Computed values

## tetragonal Rh$_{2}$PtZn$_{4}$ [I4/mmm]
r2SCAN meta-GGA results
distance between the nearest platinum and zinc atoms: 2.57 Å
distance between the nearest rhodium and zinc atoms: 2.57 Å

## orthorhombic CeRhSb [Pnma]
r2SCAN meta-GGA results
maximum ρλ over the transport axes: 29.9 ×10⁻¹⁶ Ω m²

## tetragonal Sr$_{4}$PbO$_{5}$ [I4]
r²SCAN with spin–orbit coupling results
r2SCAN gap with SOC: 2.93 eV

## monoclinic Rb$_{2}$Hg$_{2}$PuTe$_{4}$ [C2/m]
r²SCAN+rVV10 results
density of states at the Fermi energy: 0.39 per eV per atom

## La3Rh4Ga2Si2 [Immm]
r2SCAN meta-GGA results
average partial charge on lanthanum by Bader partitioning: 1.52 e
average partial charge on rhodium by Bader partitioning: -1.11 e
average partial charge on gallium by Bader partitioning: -0.53 e
average partial charge on silicon by Bader partitioning: 0.46 e

## tetragonal CrNi$_{2}$Pt [I-4m2]
r2SCAN meta-GGA results
unsigned on-site spin magnetic moment (Cr, w/ SOC): 2.64 μ_B
total m$_{s}$ (with SOC): 0.14 μB per formula unit

## monoclinic KCeInSe$_{3}$ [P2$_{1}$/m]
r²SCAN+rVV10 results
In quadrupolar coupling constant C$_{Q}$ (absolute value): 112 MHz
highest zero-field quadrupole resonance frequency of the In nuclei: 17.7 MHz

## La3Pd4Si2 [C2/m]
r2SCAN meta-GGA results
distance between the nearest palladium and silicon atoms: 2.43 Å
distance between the nearest lanthanum and palladium atoms: 3.01 Å

## orthorhombic La$_{2}$Cu$_{5}$Au$_{5}$ [Pmmm]
r2SCAN meta-GGA results
minimum Cu–Cu interatomic distance: 2.63 Å
distance between the nearest copper and gold atoms: 2.64 Å
minimum Au–Au interatomic distance: 2.79 Å
distance between the nearest lanthanum and gold atoms: 3.05 Å

## hexagonal DyCd$_{2}$ [P6/mmm]
r2SCAN meta-GGA results
average volume of dysprosium atoms by Bader partitioning: 19.5 Å³
average volume of cadmium atoms by Bader partitioning: 26.3 Å³

## monoclinic Sr$_{2}$Zn(BO$_{3}$)$_{2}$ [C2/m]
r2SCAN meta-GGA results
effective electron mass at 13° to the ab-plane normal: 0.39 mₑ
m$_{e}$* along b: 0.48 mₑ
electron effective mass along a direction 13° from [100]: 0.68 mₑ

## tetragonal MnFeTe$_{2}$ [P-4m2]
r²SCAN+rVV10 results
average volume of manganese atoms by Bader partitioning: 14.2 Å³
average volume of iron atoms by Bader partitioning: 14.9 Å³
average volume of tellurium atoms by Bader partitioning: 38.8 Å³

## rhombohedral Y$_{2}$Fe$_{2}$Co$_{15}$ [R-3m]
r2SCAN meta-GGA results
plasma frequency: 3.66 eV
√⟨v_F²⟩: 3.14 ×10⁵ m/s
product of resistivity and mean free path: 17.0 ×10⁻¹⁶ Ω m²
smallest intraband plasma frequency: 3.60 eV
highest plasma frequency ω$_{p}$ in any direction: 3.77 eV
ρ$_{0λ}$ along the best axis: 16.5 ×10⁻¹⁶ Ω m²

## monoclinic AuInSe$_{2}$ [C2]
HSE06 hybrid DFT results
computed lowest direct bandgap: 2.43 eV
computed band gap including spin-orbit coupling: 2.17 eV
computed E$_{g}$^dir (with SOC): 2.36 eV

## tetragonal Y$_{2}$ScZnO [P4/mmm]
r2SCAN meta-GGA results
number of electrons in occupied 2p states per O atom: 4.9
O 2p-band center vs. E$_{F}$ (occupied states): -6.74 eV

## Rb2PuTe3 [C2/m]
r²SCAN+rVV10 results
average partial charge on rubidium by Bader partitioning: 0.78 e
average partial charge on plutonium by Bader partitioning: 1.65 e
average partial charge on tellurium by Bader partitioning: -1.07 e